Calculated properties

Within vdW-DF-cx, a neutral interstitial C atom (C(i)) in BaCo2B2 (space group I4/mmm) (25-atom host supercell) is found to have a density of states within about 0.4 eV of the Fermi energy of 0.469 states/eV per atom. ordered Sn0.375Si0.125Ge0.5 (space group Pmm2) was studied in DFT (PBEsol), where its density of states within about 0.4 eV of the Fermi energy equals 0.111 states/eV per atom.